First-principles data

* BaSrAl4O8 in No. 1: DFT-r2SCAN cell volume per atom 14 A^3/atom